* Sc₆Ir₇Ga₁₆ in Fm3̄m: r2SCAN meta-GGA volume 16.2 Å^3/atom
* Ca₂GaSn in Amm2: r2SCAN meta-GGA volume 28.3 Å^3/atom
* Ca2AgScTe4 in P2/m: r2SCAN+rVV10 volume 29.0 Å^3/atom
* C₁₅H₁₄CuIN₆O₂ in P1̄: r2SCAN+rVV10 volume 10.5 Å^3/atom